DFT results

| compound | space group | system | theory | remark | substitution energy [eV] |
|---|---|---|---|---|---|
| Nb2Mo2CN3 | #10 | phosphorus on the nitrogen site (PN) (site 2 of 3), substitution level 1/12 | r²SCAN | - | 3.5 |
| Ba2LaHfO6 | C2/m | Nb substituting for Hf, 1 in 4 | TM | doubtful: it includes the strain energy of another functional's geometry | -0.5 |
| U-Ru-Sn compound URuSn | #157 | indium on the tin site (InSn), substitution level 1/9 | GGA-PBEsol | - | 0.6 |
| silver zinc antimonide Ag5ZnSb | #123 | nickel on the zinc site (NiZn), substitution level 1/4 | r²SCAN | - | 1.0 |
| scandium vanadium aluminum oxide Sc2VAlO6 | #146 | zirconium on the vanadium site (Zr(V)), substitution level 1/4 | r²SCAN | - | -2.0 |
| Sn3SeTe2 | P-3m1 | P substituting for Se, 1 in 4 | LDA | doubtful: it includes the strain energy of another functional's geometry | 0.9 |
| WSTe | - | bismuth on the tellurium site (BiTe) in a sheet, substitution level 1/12 | r²SCAN | - | 1.6 |
| Ga3Al3PAs5 | #1 | sulfur on the arsenic site (SAs) (site 2 of 5), substitution level 1/10 | r2SCAN+D3(BJ) | doubtful: it includes the strain energy of another functional's geometry | 0.2 |
| Rh-Sn compound RhSn2 | #140 | germanium on the tin site (GeSn), substitution level 1/16 | r2SCAN+rVV10 | - | 0.4 |
| tin silicide SnSi9 | #8 | phosphorus on the silicon site (PSi) (site 1 of 5), substitution level 1/27 | HSE | - | 0.5 |
| barium disilicide (BaSi2) | #12 | gallium on the silicon site (GaSi) (site 2 of 2), substitution level 1/16 | HSE | - | -0.4 |
| stannite-type CZGS | - | rhenium on the zinc site (ReZn), substitution level 1/5 | r²SCAN | - | 3.8 |